DFT results

Calculations on trigonal Sr₂YbS₃ (P3̄m1) with r²SCAN+rVV10 yield a ⟨V_Bader⟩(Sr) of 18.4 Å^3, a ⟨V_Bader⟩(Yb) of 16.3 Å^3 and a ⟨V_Bader⟩(S) of 32.5 Å^3.

Calculations on monoclinic Hf₂CuGe (P2₁/m) with r2SCAN yield a ⟨V_Bader⟩(Hf) of 15.4 Å^3, a ⟨V_Bader⟩(Cu) of 18.1 Å^3 and a ⟨V_Bader⟩(Ge) of 21.7 Å^3.

With r2SCAN, we obtain for YMg3Ni (P21/m) a ⟨V_Bader⟩(Y) of 18.7 Å^3, a ⟨V_Bader⟩(Mg) of 15.3 Å^3 and a ⟨V_Bader⟩(Ni) of 41.5 Å^3.

With r2SCAN, we obtain for rock-salt lanthanum nitride (Fm3̄m) a ⟨V_Bader⟩(La) of 20.0 Å^3 and a ⟨V_Bader⟩(N) of 17.3 Å^3.

With r2SCAN, we obtain for orthorhombic BaMgZnO₃ (Cmcm) a ⟨V_Bader⟩(Ba) of 23.1 Å^3, a ⟨V_Bader⟩(Mg) of 4.7 Å^3, a ⟨V_Bader⟩(Zn) of 9.2 Å^3 and a ⟨V_Bader⟩(O) of 14.4 Å^3.

With r²SCAN+rVV10, we obtain for monoclinic Tl₃YSb₂Se₆ (C2/m) a ⟨V_Bader⟩(Tl) of 30.3 Å^3, a ⟨V_Bader⟩(Y) of 15.5 Å^3, a ⟨V_Bader⟩(Sb) of 22.2 Å^3 and a ⟨V_Bader⟩(Se) of 31.7 Å^3.

With r2SCAN, we obtain for orthorhombic WRuAl (Cmcm) a ⟨V_Bader⟩(W) of 16.2 Å^3, a ⟨V_Bader⟩(Ru) of 21.1 Å^3 and a ⟨V_Bader⟩(Al) of 5.6 Å^3.

With r²SCAN+rVV10, we obtain for Li2PbGeBr6 (R3) a ⟨V_Bader⟩(Li) of 3.9 Å^3, a ⟨V_Bader⟩(Pb) of 26.1 Å^3, a ⟨V_Bader⟩(Ge) of 19.1 Å^3 and a ⟨V_Bader⟩(Br) of 37.3 Å^3.

Calculations on Zr5TiIn4 (P4/mmm) with r2SCAN yield a ⟨V_Bader⟩(Zr) of 19.7 Å^3, a ⟨V_Bader⟩(Ti) of 16.4 Å^3 and a ⟨V_Bader⟩(In) of 25.7 Å^3.

Calculations on tetragonal SrMg₉Pt₂ (I4₁/amd) with r2SCAN yield a ⟨V_Bader⟩(Sr) of 23.1 Å^3, a ⟨V_Bader⟩(Mg) of 13.3 Å^3 and a ⟨V_Bader⟩(Pt) of 59.8 Å^3.

With r2SCAN, we obtain for Ta6Cr5Al (Immm) a ⟨V_Bader⟩(Ta) of 16.6 Å^3, a ⟨V_Bader⟩(Cr) of 13.4 Å^3 and a ⟨V_Bader⟩(Al) of 12.7 Å^3.

With r2SCAN, we obtain for rhombohedral PdCu₃Au₃ (R3̄) a ⟨V_Bader⟩(Pd) of 15.7 Å^3, a ⟨V_Bader⟩(Cu) of 11.3 Å^3 and a ⟨V_Bader⟩(Au) of 17.7 Å^3.

With r2SCAN, we obtain for monoclinic MgGa (C2/m) a ⟨V_Bader⟩(Mg) of 7.0 Å^3 and a ⟨V_Bader⟩(Ga) of 30.6 Å^3.

Calculations on tetragonal K₄InBr₄Cl (I4/m) with r²SCAN+rVV10 yield a ⟨V_Bader⟩(K) of 21.8 Å^3, a ⟨V_Bader⟩(In) of 32.3 Å^3, a ⟨V_Bader⟩(Br) of 45.9 Å^3 and a ⟨V_Bader⟩(Cl) of 38.6 Å^3.

Calculations on tetragonal Ca₂RuIrSi₂ (P4̄m2) with r2SCAN yield a ⟨V_Bader⟩(Ca) of 15.0 Å^3, a ⟨V_Bader⟩(Ru) of 19.7 Å^3, a ⟨V_Bader⟩(Ir) of 23.5 Å^3 and a ⟨V_Bader⟩(Si) of 22.9 Å^3.

Calculations on orthorhombic AgNbO(SeO₃)₂ (Cmcm) with r²SCAN+rVV10 yield a ⟨V_Bader⟩(Ag) of 19.8 Å^3, a ⟨V_Bader⟩(Nb) of 8.9 Å^3, a ⟨V_Bader⟩(Se) of 13.2 Å^3 and a ⟨V_Bader⟩(O) of 13.7 Å^3.

Calculations on cubic Fe₃Ge (Pm3̄m) with r2SCAN yield a ⟨V_Bader⟩(Fe) of 11.4 Å^3 and a ⟨V_Bader⟩(Ge) of 15.1 Å^3.

With r2SCAN, we obtain for tetragonal La₅AgGa₄ (P4/mmm) a ⟨V_Bader⟩(La) of 24.9 Å^3, a ⟨V_Bader⟩(Ag) of 30.2 Å^3 and a ⟨V_Bader⟩(Ga) of 28.9 Å^3.

With r²SCAN+U, we obtain for triclinic RbMn(PO₄)₂ (P1̄) a ⟨V_Bader⟩(Rb) of 26.7 Å^3, a ⟨V_Bader⟩(Mn) of 6.5 Å^3, a ⟨V_Bader⟩(P) of 2.9 Å^3 and a ⟨V_Bader⟩(O) of 15.3 Å^3.

Calculations on triclinic ZnV₄(PO₄)₆ (P1̄) with r²SCAN+U yield a ⟨V_Bader⟩(Zn) of 9.3 Å^3, a ⟨V_Bader⟩(V) of 6.9 Å^3, a ⟨V_Bader⟩(P) of 2.8 Å^3 and a ⟨V_Bader⟩(O) of 14.1 Å^3.

With r2SCAN, we obtain for V3W3Si2 (R32) a ⟨V_Bader⟩(V) of 9.9 Å^3, a ⟨V_Bader⟩(W) of 16.7 Å^3 and a ⟨V_Bader⟩(Si) of 15.1 Å^3.

With r²SCAN+rVV10, we obtain for monoclinic C₄H₄N₆O₂ (P2₁/c) a ⟨V_Bader⟩(C) of 5.4 Å^3, a ⟨V_Bader⟩(H) of 2.6 Å^3, a ⟨V_Bader⟩(O) of 16.3 Å^3 and a ⟨V_Bader⟩(N) of 13.4 Å^3.

Calculations on rhombohedral TlFe(SeO₄)₂ (R3̄) with r²SCAN+U yield a ⟨V_Bader⟩(Tl) of 31.4 Å^3, a ⟨V_Bader⟩(Fe) of 7.5 Å^3, a ⟨V_Bader⟩(Se) of 8.2 Å^3 and a ⟨V_Bader⟩(O) of 15.6 Å^3.

With r2SCAN, we obtain for V3Ni4Pt (I4/mmm) a ⟨V_Bader⟩(V) of 9.8 Å^3, a ⟨V_Bader⟩(Ni) of 12.2 Å^3 and a ⟨V_Bader⟩(Pt) of 17.6 Å^3.